Computed values

r²SCAN run on HfCrAs₂ (P3̄m1) finished: states at the Fermi level = 0.35 per eV per atom
r²SCAN run on IrZn13 (C2/m) finished: states at the Fermi level = 0.20 per eV per atom
r²SCAN run on ScZr2InN (P4/mmm) finished: states at the Fermi level = 0.59 per eV per atom
r²SCAN run on WNi12Ge3 (P4/mmm) finished: states at the Fermi level = 0.58 per eV per atom